Al on Zr's site next to C on O's site in monoclinic ZrO2 (P21/c) (charge +2, spin 1/2, on the O site with 3 Zr at a mean 2.09 Å, about C1 symmetry, nucleus: O with 1 C at 1.34 Å and 2 Zr at 2.10 to 2.36 Å, 1.34 Å from the atom with the most spin) was studied in HSE, where its atomic p spin population ρp (PAW sphere) equals 0.078 electrons.
SiGe:O (F-43m, N_O = 7.3×10²⁰ cm⁻³, 3.12% of Ge sites) (ordered alloy, periodic array of neutral dopants, at the undoped r2SCAN lattice, site symmetry mm2, no spin-orbit coupling) was studied in r²SCAN (remark: not checked against measurements), where its calculated mean energy of the in-gap dopant band (VBM = 0) equals 0.50 eV, its calculated in-gap impurity band minimum (energy above the VBM) equals 0.26 eV, its calculated energy above the VBM of the top of the impurity band in the bandgap equals 0.77 eV, its occupancy of the in-gap impurity band equals 0.0 %, its O character of the in-gap impurity band equals 2 % and its weight of the in-gap impurity band on the neighbors of O equals 40 %.
Within r²SCAN+rVV10, initially bare Si0.5Ge0.5(100), with buckled dimers (p(2×2)), after adsorbing 6.5 Cl per nm² (1.23 nm² cell) (remark: one random arrangement of the alloy; this method missed its lab check on level shifts) is found to have an Ev of the slab's upper half relative to E_vac of -6.29 eV and a LUMO energy of the top half of the slab with respect to the vacuum level of -5.00 eV.
A Cl atom (in ClMoO2; bonded to Mo) of reacted MoO2Cl2 (split into ClMoO2 (on O and Ti) and Cl (on Ti)) on bare (110) surface of rutile TiO2 (adsorbed at a surface density of 0.87 × 10¹⁴ per cm²) was studied in r²SCAN ΔSCF on r²SCAN+rVV10 geometries (remark: its lab check passed, but had no case like this; other products may be lower), where its Cl 2p3/2 core ionization energy (relative to the vacuum level of the surface with no adsorbate, calibrated using one experimental peak) equals 205.43 eV.
a vacancy on the Si site near the interface of the HfO2/SiO2 layers on Si(001) (in Si, 7.2 Å from interface 1 (upper Si(001) face in contact with SiO2), site coordinated by 4 Si) was studied in HSE (remark: one site in one model; a nearby site is lower; a lower state of another sort isn't counted; this method missed its lab check), where its vertical transition level relative to the Si valence band maximum, q = +1 → 0 equals 0.43 eV, its lattice relaxation energy following the vertical +1 → 0 transition equals 0.20 eV and its configuration coordinate displacement ΔQ for the +1/0 transition equals 6.3 amu^½ Å.
Within r²SCAN molecular dynamics, the recoil ejection of ZnF from the surface of bare wurtzite ZnO(10-10) after O → 2 F substitution at 6.0 nm⁻² (outward-normal kick to the whole ZnF group incl. shared ligands, 1 Zn-O, 2 Zn-F and 1 F-Zn bonds to the surface, Zn 0.75 Å below the highest atom, 1.34 nm² cell, 0 K) (remark: not checked against measurements; may be off, as the trajectory didn't conserve energy well) is found to have a residual outward E_trans of escaped ZnF2 (est., E_recoil = 12.09 eV) of 0.31 eV.
Within PBE0-D3(BJ)/SMD//B3LYP-D4, Si-O bond cleavage in Si(OH)3-OH by H3PO4 in aqueous solution (4 additional explicit H₂O, etchant at 1 mol L⁻¹, associative reaction path) (remark: this method missed its lab check) is found to have a Gibbs free energy of the reactant complex relative to the separated reactants at 25 °C of 3.1 kJ mol⁻¹, a Gibbs free energy change at 25 °C from the separated reactants to transition state 1 (Si-O bond-forming step) of 64.0 kJ mol⁻¹, a relative Gibbs energy of intermediate 1 (adduct, 25 °C, separated reactants = 0) of 53.1 kJ mol⁻¹, a G(TS2) − G(separated reactants) for H transfer at 25 °C of 59.4 kJ mol⁻¹, a Gibbs free energy of the second intermediate (adduct) relative to the separated reactants at 25 °C of 55.5 kJ mol⁻¹ and a free energy of adduct intermediate IM3 with respect to the isolated reactants at 25 °C of 46.8 kJ mol⁻¹.
Ti on Hf's site in HfO2 (Pca21) (charge -2, spin 1, about C1 symmetry, nucleus: Ti with 7 O at 2.15 to 2.40 Å, part of the defect and with the most spin) was studied in DD-PBE0 on HSE06 geometries (remark: not checked against measurements; the electron may be partly the host's own), where its CQ(⁴⁷Ti) equals -25.7 MHz.
Within binary-encounter-Bethe (BEB) theory on G0W0 levels//ωB97X-D3(BJ), gaseous TeMeCl (name: chloro(methyl)tellurium) (remark: this method missed its lab check) is found to have a maximum total ionisation cross section by electron impact of 12.3 Å².
Within LAK on r²SCAN geometries, BP (space group F-43m) doped with Sn to 2.7×10²¹ cm⁻³ (6.25% substitution of B) (periodic dopants in charge state q = 0, undoped lattice parameters from r2SCAN, w/o SOC) (remark: not checked against measurements) is found to have an EF relative to the CB edge (undoped host, equal number of excess electrons, jellium countercharge) of 0.462 eV.
the gas-phase ligand exchange SiHBr3 + BH3 → SiH2Br2 + BH2Br was studied in PW6B95-D3(BJ)//ωB97X-D3(BJ) (remark: not checked against measurements), where its activation enthalpy at 298 K relative to the separated reactants on the singlet surface equals 31.6 kJ mol⁻¹.
polar o-Hf0.5Zr0.5O2 with 12.5% of the cations replaced by Ga and 3.12% of the O sites left vacant as compensation (polar-phase (001) in-plane lattice, ε∥ = +2%, this phase in its lowest-energy epitaxial orientation, single quasirandom Hf14Zr14Ga4O62 supercell) was studied in HSE06 on r²SCAN+rVV10 geometries (remark: not checked against measurements; the polar phase is strongly distorted), where its total energy relative to the ferroelectric orthorhombic (Pca2_1) film equals -12.7 meV per formula unit.
an interstitial Ca in PSG, P/Si = 0.125 (in charge state +2, EF = (E_VBM + E_CBM)/2, averaged over the most favourable site per cell) was studied in r²SCAN (remark: not checked against measurements; the glass is a bond-switching model), where its incorporation energy with respect to bulk Ca equals -2.44 eV and its solution energy relative to a free calcium atom equals -4.54 eV.
Within r²SCAN, an Y_Ge-Y_Ge pair in alpha-quartz GeO2 (P3_121) (net charge 0 e) is found to have a Q_O (Bader, single atom at r = 0.7 Å from the defect centre) of -1.33 e, a Q_Ge (Bader, single atom at r = 2.1 Å from the defect centre) of 2.48 e, a Q_O (Bader, single atom at r = 2.3 Å from the defect centre) of -1.31 e, a Bader charge of one O atom 2.4 Å from the defect center (lower value of the 2 types at that distance) of -1.29 e, a q_Bader(O) for one atom 2.4 Å from the defect center (higher of 2 distinct values at this distance) of -0.74 e and a Q_O (Bader, single atom at r = 3.2 Å from the defect centre) of -1.29 e.
Within r²SCAN molecular dynamics, the Al recoil in AlN (P6_3mc) (wurtzite phase, primary knock-on atom with 4 N nearest neighbors, 192-atom simulation cell, T = 0 K, initial velocity along [-0.73 1 -0.27 -0.28], 43° from the vector to a nearest neighbor, aimed 1.0 Å wide of the N atom 3.5 Å ahead) (remark: not checked against measurements) is found to have a TDE for any surviving defect of 84.8 eV and an Ed (Frenkel defect, not necessarily of the primary knock-on atom) of 84.8 eV.
The Si_i defect in 3C-SiC (F-43m) (3C polytype, charge +3, spin 1/2, about C3v symmetry, nucleus: Si with 4 C at 1.81 to 2.00 Å and 1 Si at 2.38 Å, 2.38 Å from the atom with the most spin, mean of 3 alike) was studied in r²SCAN on HSE06 geometries (remark: the cell is far too small for this state; the isotropic part lacks core polarization), where its isotropic hyperfine constant a(²⁹Si) equals -2.29 MHz and its ²⁹Si anisotropic hyperfine parameter b (with A∥ = a + 2b) equals -0.45 MHz.
Ga_Si near the interface of the SiO2-capped polar faces of Al0.25Ga0.75N (1.8 Å on the a-SiO2 side of interface 1, Al0.25Ga0.75N(0001) metal face, site bonded to 4 O atoms) was studied in TASK (remark: one site in one model; involves a charge at which the stack's own anions bond to each other; the same calculation in HSE06 missed its lab check), where its effective correlation energy U_eff at charge state 0 equals 0.47 eV.
Within B3LYP-D4/C-PCM, the aqueous cleavage of the Mo-O bond of MoO2(OH)-OMoO2OH (a cluster model of MoO3) by HBr (3 further explicit waters, etchant at 1 mol/L, its parts already together, a path on which the metal first binds the new group) (remark: this method missed its lab check; the vibrations don't confirm a saddle; the metal has fewer neighbors than in many solids, so may react far more easily than its film; the metal may hold too few waters; ωB97M-V's barriers on metals are below measured ones; forms with a further bridge, which can be much lower, were left out) is found to have a ΔG at 25 °C from the lower to the upper of the two points defining the ωB97M-V barrier of 57.1 kJ mol⁻¹.
Within PW6B95-D3(BJ)//ωB97X-D3(BJ), the product complex of the gas-phase protolysis Ru(MeCp)2 + N2H4 → Ru(NH2NH)(MeCp) + MeCpH (singlet; MeCpH: 1-methylcyclopentadiene) (remark: not checked against measurements) is found to have an enthalpy relative to the separated reactants at 298 K of 129.0 kJ mol⁻¹.
the electron-impact fragmentation of Ti(GeH3)Cl3 gas into a rearranged Ti(GeH3)Cl2⁺ cation and the atomic anion Cl⁻ was studied in CCSD(T)//ωB97X-D3(BJ) (remark: not checked against measurements; some of this molecule's thresholds have a large triples correction; a ground state's spin is unsure), where its minimum energy thermochemically required for the reaction at 0 K equals 8.53 eV.
Within PBEsol on rescaled r²SCAN geometries, a free-standing [110] nanowire (d = 1.07 nm) of ZrN (Fm-3m) (24-atom Zr12N12 repeat unit, competing non-spin-polarized state) is found to have an energy per 24-atom cell above the magnetic state with local moments of up to 0.3 μB totaling 0.02 μB of 0.019 eV.
Within r²SCAN, an O vacancy holding one H (charge 0; as H on metal; the missing O was bonded to 3 In; nearest metals In at 1.8 Å, In at 2.0 Å, In at 2.2 Å, Zn at 3.1 Å and Zn at 3.3 Å) in InGaZnO4 in a low-density amorphous state at 4.75 g/cm³ (remark: not checked against measurements; a learned potential made the glass; it may ionize in a larger cell; this form is never the stable one in HSE06) is found to have an rms EPR linewidth ΔB_rms (whole pattern, In, Ga and H hyperfine structure) of 314.3 mT, an overall ESR hyperfine broadening from In, Ga and H nuclei (standard deviation σ, single dominant nucleus excluded) of 161.9 mT and a spin-density participation ratio normalised to a cell of about 170 atoms of 0.054.
Within LAK on r²SCAN geometries, an O atom (bonded to 2 In and 2 Zn at 2.01 to 2.18 Å) in amorphous In-Ga-Zn oxide (In:Ga:Zn = 1:1:2) (defect-free, quenched sample 8) (remark: such values missed their lab check; a learned potential made the glass) is found to have a ¹⁷O C_Q of -4.04 MHz.
near-interfacial N_i defect in a SiO2/Si3N4 stack (1.7 Å deep in the amorphous SiO2 measured from interface #1, number of Si bonds 3 for charge +1 e and 2 for charge -3 e) was studied in HSE (remark: one site in one model; one charge is only metastable; includes a wider rearrangement of the stack; the defect moves or rebonds away from this site; not converged with the cell's size; this method missed its lab check), where its charge transition level above the a-Si3N4 VBM for +1 → 0, at the fixed geometry of the initial charge state equals 1.29 eV, its lattice relaxation energy following the vertical +1 → 0 transition equals 1.40 eV and its configuration coordinate displacement ΔQ for the +1/0 transition equals 2.0 amu^½ Å.